DFT results

## Au3Sn2Bi (010) surface [P21/m], 4.2 Å slab
GGA-PBEsol results
avg. NN distance r_NN: 2.698 Å
z_max − z_min of the slab's atomic positions: 2.753 Å
min. internuclear distance: 2.658 Å